AlMnCl₆ (C2/m, No. 12); r²SCAN+rVV10; Mn-site bond length averaged over the 6 nearest neighbours 2.378 Å